Li5Pt [P4/mmm]
functional: PET-OMAD-S (machine-learned potential)
C11: 24.69 GPa
C12: 36.72 GPa
C13: 19.03 GPa
C33: 29.45 GPa
C44: 18.30 GPa

ordered In0.4Al0.6P0.8Sb0.2 [R3m]
functional: r2SCAN
volume: 24.3 Å^3/atom

tetragonal scheelite BiVO4 [I4_1/a]
functional: CAM-B3LYP
calculated E_g^dir: 6.476 eV

LiNi2P2 [I4/mmm], +1.5% equibiaxial strain in (001)
functional: SG4
lowest zone-centre optic mode frequency (negative when imaginary): 154.7 cm^-1